First-principles data

formula & symmetry & case & functional & remark & result \\
\hline
TiB$_{2}$ & P6/mmm & Al solute, chemical-potential range limited by precipitation of the pure elements or by vacancies forming spontaneously, without other compounds as competing phases & r2SCAN & not checked against measurements; may not be converged with the cell's size; this route is in doubt & Q$_{int}$ (equilibrium, Ti-rich, from the most stable site) 9.00 eV; Q$_{int}$ (equilibrium, B-rich, from the most stable site) 11.94 eV \\
slab model of the tetragonal Hf$_{0.5}$Zr$_{0.5}$O$_{2}$ (100) surface (P42/nmc, free-standing, 8 cation layers) & - & alternating Hf/Zr planes, 2 F substituting for each of 1 O per 37 Å² per side, indexed to a 3.6 × 3.6 × 5.2 Å cell & one-shot HSE06 on r²SCAN+rVV10 orbitals and geometries & not checked against measurements; it may have no barrier to the lower form; only metastable & surface energy per unit area (mean of both faces, relative to the crystal and free HF and H2O at 0 K) 0.21 J/m^2; energy measured from bulk monoclinic (P21/c) and reservoirs of free HF and H$_{2}$O at 0 K 186.3 meV per cation \\
a-Al$_{2}$O$_{3}$ (7.2 OH/nm²) & - & inhibitor layer of 1,2,4-triazole (bound by triazole + OH* → C2H2N3* + H2O), inhibitor coverage 0.9 nm⁻² (molecules), 1.11 nm² cell & r²SCAN+rVV10 & one patch of a glass that a learned potential made; sensitive to the site; some protons have moved; the slab has a lower form & fraction of the surface shadowed by the molecules' van der Waals spheres 0.17; largest opening diameter 9.0 Å; average adsorbate height above the surface (to the top atom of each molecule) 2.3 Å \\
third intermediate in the aqueous cleavage of the Si-N bond of Si(NH2)2F-NHSiH3 (a cluster model of silicon nitride) by NH2OH (by its O) & - & 3 further explicit waters, etchant at 1 mol/L, associative path; at this point: adduct & ωB97M-V/SMD//B3LYP-D4 & - & WBI of the Si–N bond to the leaving group 0.76; charge of the central Si in Knizia's intrinsic atomic orbital scheme 1.80 e; leaving-nitrogen IAO charge -1.19 e; WBI(Si–O, new bond) 0.70 \\